DFT results

According to ωB97M-V//ωB97X-D3(BJ), the Ta⁻ + F dissociation channel of gas-phase TaF⁻ (remark: not checked against measurements; includes a large, rough spin-orbit shift; an atom's spin-orbit lowering may be too small) has a dissociation energy (T = 0 K) of 6.68 eV.

According to ωB97M-V//ωB97X-D3(BJ), the gas-phase dissociation nPrNH2⁺ → NH2CH2CH2 + CH3⁺ (parent molecule: propylamine) (remark: not checked against measurements) has a dissociation energy (T = 0 K) of 4.90 eV.

According to ωB97M-V//ωB97X-D3(BJ), the gas-phase dissociation InH3(NMe3)⁺ (in loosely held pieces) → InH3 + NMe3⁺ (remark: not checked against measurements) has a dissociation energy (T = 0 K) of 0.06 eV.

At the ωB97M-V//ωB97X-D3(BJ) level, the gas-phase dissociation Si(NMe2)2(NEtMe)⁺ → Si(NMe2)2⁺ + NEtMe (remark: not checked against measurements) shows a dissociation energy (T = 0 K) of 4.68 eV.

According to ωB97M-V//ωB97X-D3(BJ), the Zr(NH2)2 + NH2⁺ product channel in the gas-phase dissociation of Zr(NH2)3⁺ (remark: not checked against measurements; a ground state's spin is unsure; spin-contaminated) has a dissociation energy (T = 0 K) of 9.87 eV.

At the ωB97M-V//ωB97X-D3(BJ) level, the gas-phase dissociation CF3CHFCF3⁻ (much stretched) → i-C3F7⁻ + H (parent molecule: 1,1,1,2,3,3,3-heptafluoropropane) (remark: not checked against measurements) shows a dissociation energy (T = 0 K) of 1.89 eV.

According to ωB97M-V//ωB97X-D3(BJ), the gas-phase dissociation GeMe3(acac)⁻ → GeMe3⁻ + acac (acac: acetylacetonato) (remark: not checked against measurements; the ion is at best metastable) has a dissociation energy (T = 0 K) of 2.12 eV.

According to ωB97M-V//ωB97X-D3(BJ), the reaction ScBr2(NH2)⁺(g) → ScBr(NH2)(g) + Br⁺(g) (remark: not checked against measurements) has a dissociation energy (T = 0 K) of 6.87 eV.

At the ωB97M-V//ωB97X-D3(BJ) level, the gas-phase dissociation AlCl2(NSi2H6)⁻ → AlCl2 + NSi2H6⁻ (remark: not checked against measurements) shows a dissociation energy (T = 0 K) of 2.95 eV.

According to ωB97M-V//ωB97X-D3(BJ), the gas-phase I-loss channel [GeBr3I]⁺ → [GeBr3]⁺ + I (remark: not checked against measurements) has a dissociation energy (T = 0 K) of 0.72 eV.

According to ωB97M-V//ωB97X-D3(BJ), the gas-phase reaction MoF2Cl2⁻ → MoFCl2 + F⁻ (remark: not checked against measurements) has a dissociation energy (T = 0 K) of 3.90 eV.

At the ωB97M-V//ωB97X-D3(BJ) level, the gas-phase dissociation SiH2Me2⁺ → SiHMe2⁺ + H (remark: not checked against measurements) shows a dissociation energy (T = 0 K) of 0.59 eV.

According to ωB97M-V//ωB97X-D3(BJ), the gas-phase dissociation Mg(OH)(OtBu)⁺ → Mg(OtBu) + OH⁺ (remark: not checked against measurements) has a dissociation energy (T = 0 K) of 8.87 eV.

At the ωB97M-V//ωB97X-D3(BJ) level, the gas-phase dissociation CHF=CF⁻ → CHFC⁻ + F (parent molecule: 1,2-difluorovinyl radical) (remark: not checked against measurements) shows a dissociation energy (T = 0 K) of 4.66 eV.

According to ωB97M-V//ωB97X-D3(BJ), the gas-phase dissociation Rh(C5Me5)(C2H4)⁻ → Rh(C2H4) + C5Me5⁻ (remark: not checked against measurements) has a dissociation energy (T = 0 K) of 2.66 eV.

At the ωB97M-V//ωB97X-D3(BJ) level, the gas-phase dissociation GeMe2F2⁺ → GeMe2F⁺ + F (remark: not checked against measurements) shows a dissociation energy (T = 0 K) of 2.16 eV.

At the ωB97M-V//ωB97X-D3(BJ) level, the dissociation of Y(SiH3)Cl2⁻ into Y(SiH3)Cl⁻ and Cl in the gas phase (remark: not checked against measurements) shows a dissociation energy (T = 0 K) of 5.40 eV.

According to ωB97M-V//ωB97X-D3(BJ), the gas-phase dissociation ReOF4⁺ → ReF4⁺ + O (remark: not checked against measurements) has a dissociation energy (T = 0 K) of 5.21 eV.

According to ωB97M-V//ωB97X-D3(BJ), the reaction FeH(CO)3⁺(g) → Fe(CO)3(g) + H⁺(g) (remark: not checked against measurements; far from the other functionals) has a dissociation energy (T = 0 K) of 8.66 eV.

According to ωB97M-V//ωB97X-D3(BJ), the dissociation of MoCl(CO)2⁻ into Mo(CO)2⁻ and Cl in the gas phase (remark: not checked against measurements; unsure, as CCSD(T) disagrees) has a dissociation energy (T = 0 K) of 5.65 eV.

At the ωB97M-V//ωB97X-D3(BJ) level, the gas-phase dissociation Zn(OH)(hfac)⁻ → Zn(hfac)⁻ + OH (hfac: hexafluoroacetylacetonato) (remark: not checked against measurements) shows a dissociation energy (T = 0 K) of 3.72 eV.

According to ωB97M-V//ωB97X-D3(BJ), the gas-phase dissociation SiMe2Cl2⁺ → SiMe2Cl⁺ + Cl (remark: not checked against measurements) has a dissociation energy (T = 0 K) of 1.37 eV.

At the ωB97M-V//ωB97X-D3(BJ) level, the gas-phase dissociation SiF3(dmae)⁺ (rearranged) → SiF2(dmae) + F⁺ (dmae: 2-dimethylaminoethoxo) (remark: not checked against measurements) shows a dissociation energy (T = 0 K) of 16.26 eV.

According to ωB97M-V//ωB97X-D3(BJ), the gas-phase dissociation CF3⁻ → CF2⁻ + F (remark: not checked against measurements) has a dissociation energy (T = 0 K) of 5.22 eV.

According to ωB97M-V//ωB97X-D3(BJ), the gas-phase dissociation SeHMe⁻ (in loosely held pieces) → SeMe⁻ + H (remark: not checked against measurements; the ion is at best metastable) has a dissociation energy (T = 0 K) of 0.98 eV.

At the ωB97M-V//ωB97X-D3(BJ) level, the gas-phase dissociation WOF4(NHMe2)⁻ → WF4(NHMe2)⁻ (as loosely held pieces) + O (remark: not checked against measurements; a ground state's spin is unsure) shows a dissociation energy (T = 0 K) of 7.95 eV.

At the ωB97M-V//ωB97X-D3(BJ) level, the gas-phase dissociation HfCpF3⁻ → HfF3 + Cp⁻ (remark: not checked against measurements; the ion is at best metastable; a dipole-bound anion wouldn't show in this basis) shows a dissociation energy (T = 0 K) of 2.50 eV.

At the ωB97M-V//ωB97X-D3(BJ) level, the reaction CH2OH⁺(g) → HOCH(g) + H⁺(g) (parent molecule: hydroxymethyl radical) (remark: not checked against measurements) shows a dissociation energy (T = 0 K) of 9.42 eV.

According to ωB97M-V//ωB97X-D3(BJ), the gas-phase dissociation InMe(dmp)⁺ → InMe⁺ + dmp (dmp: 3-dimethylaminopropyl) (remark: not checked against measurements) has a dissociation energy (T = 0 K) of 4.06 eV.

At the ωB97M-V//ωB97X-D3(BJ) level, the gas-phase reaction SiH2F2⁻ → SiH2F + F⁻ (remark: not checked against measurements; the ion is at best metastable) shows a dissociation energy (T = 0 K) of 2.66 eV.

At the ωB97M-V//ωB97X-D3(BJ) level, the gas-phase dissociation GaMe(Me-amd)⁻ → GaMe + Me-amd⁻ (Me-amd: N,N'-dimethylacetamidinato) (remark: not checked against measurements) shows a dissociation energy (T = 0 K) of 1.34 eV.

At the ωB97M-V//ωB97X-D3(BJ) level, the gas-phase dissociation Ni(NH2)2⁺ → Ni(NH2)⁺ + NH2 (remark: not checked against measurements; a ground state's spin is unsure; spin-contaminated) shows a dissociation energy (T = 0 K) of 2.52 eV.